When the aqueous cleavage of the Si-Si bond of Si(OH)3-SiH2F (a cluster model of silicon) by HF2⁻ (3 further explicit waters, etchant at 1 mol/L, associative path) is calculated with ωB97M-V/SMD//B3LYP-D4 (remark: this method missed its lab check), the electronic energy of the product complex relative to the separated reactants is -190.7 kJ/mol.